## HfPdNiAl (space group P-3m1)
PBEsol results
volume: 15.3 Å³/atom

## NaLiZnTe2 (space group P3m1)
PBE0 results
calculated band-gap energy: 2.39 eV

## Pt2CuAl (space group Pmmm), Ag substituting for Cu, 1 in 8
r2SCAN results
electronic density of states near the Fermi level (within about 0.4 eV): 0.237 states/eV per atom

## Zr2TiIr2In3 (space group Amm2), (010) surface plane, slab thickness = 19.3 Å
HSE06 results
electronic density of states near the Fermi level (within about 0.2 eV): 0.417 states/eV per atom

## La4Zn3Si5 (space group P-6m2), Zn-site Ag (Ag_Zn) (site 1 of 2), 1 in every 9 substituted
r2SCAN results
lattice parameter a: 4.209 angstrom
lattice constant c: 17.50 angstrom
average bond length at the dopant site (3 nearest neighbors): 2.500 angstrom
volume change per atom: 0.592 %

## MnSnSe4 (space group P2/m)
TASK results
total magnetic moment per atom: 0.50 μB/atom

## hcp Sn (space group P63/mmc), (11-20) surface plane, slab thickness = 6.7 Å
vdW-DF2 results
remark: doubtful: it includes the strain energy of another functional's geometry
specific surface energy: 0.19 J/m^2
expt.: Sn (phase not stated): mean surface energy = 0.685 J/m² (at high temperature, zero creep)

## TaPd2 (space group I4/mmm), (001) surface, 8.4 Å film
r2SCAN results
specific surface energy: 2.23 J/m^2

## NaOsF6 (space group C2)
HSE06 results
largest single-site spin moment (m_max): 2.350 Bohr magnetons

## SiTe (space group P-3m1)
rVV10 results
calculated band-gap energy: 0.00 eV
expt.: SiTe (amorphous): optical gap = 1.24 eV (mobility edge to mobility edge transition, pump-probe reflectivity)

## Ba2SnBi2 (space group Cmc21), (100) surface, 7.0 Å film
HSE06 results
remark: doubtful
conduction band minimum below the vacuum level: 2.66 eV

## Ta3MoSi2 (space group Fmm2), (110) surface plane, slab thickness = 4.3 Å
PBEsol results
specific surface energy: 2.51 J/m^2